Task: estimate the DFT-PBEsol result for Mo3Co2PtAl2 [Pm].
Answer: lattice constant a 5.176 Å, lattice constant b 4.328 Å and lattice constant c 5.362 Å

Task: estimate the DFT-r2SCAN result for an Al-for-Zn substitution (Al(Zn)) in SrAgZnSi2 [I-4m2, no. 119] (1 in 5).
Answer: lattice constant a 4.321 Å, lattice constant c 10.51 Å, mean distance from the doped site to its 4 nearest neighbours 2.603 Å and change in volume per atom 0.320 %

Task: estimate the DFT-r2SCAN result for a Be-for-Cu substitution (Be(Cu)) in Cu2Al3 [P-3m1, no. 164] (1 in 12).
Answer: lattice constant a 4.089 Å, lattice constant c 5.000 Å, mean distance from the doped site to its 11 nearest neighbours 2.593 Å and change in volume per atom -0.467 %

Q: What does DFT-PBEsol give for a Cu-for-Ni substitution (Cu(Ni)) in RuCoNi [I4mm, no. 107] (1 in 9)?
A: The lattice constant a is 2.554 Å, the lattice constant c is 10.49 Å, the mean distance from the doped site to its 12 nearest neighbours is 2.552 Å and the change in volume per atom is 0.350 %.

Q: What does r2SCAN+D3(BJ) give for I substituting for Cl (2-fold site) in WCl3Br [C2/m] (4.17% I)?
A: The lattice constant a is 12.34 Å, the lattice constant b is 6.641 Å, the lattice constant c is 8.031 Å, the mean distance from the doped site to its 2 nearest neighbours is 2.659 Å and the change in volume per atom is 1.888 %.

Task: estimate the DFT-r2SCAN result for an In-for-Mg substitution (In(Mg)) in Mg2TiSn [P4/mmm, no. 123] (1 in 16).
Answer: lattice constant a 4.238 Å, lattice constant c 4.410 Å, mean distance from the doped site to its 12 nearest neighbours 3.046 Å and change in volume per atom 0.339 %

Task: estimate the DFT-r2SCAN result for Lu substituting for Y in MgY2Cu2 [P4/mbm] (6.25% Lu).
Answer: lattice constant a 7.622 Å, lattice constant c 3.696 Å, mean distance from the doped site to its 6 nearest neighbours 2.875 Å and change in volume per atom -0.377 %

Q: What does DFT-r2SCAN give for a Zr-for-Bi substitution (Zr(Bi)) in a sheet of MgBi2Te4 (1 in 8)?
A: The lattice constant a is 4.348 Å, the height between the outermost atoms is 10.97 Å, the mean distance from the doped site to its 6 nearest neighbours is 2.984 Å and the change in area per atom is -0.785 %.